optB88-vdW predicts that a neutral Si-on-C antisite in Sc3SiC [Pm-3m] (35-atom cell) has a near-Fermi-level density of states (DOS, window half-width ≈ 0.4 eV) of 0.438 states/eV per atom.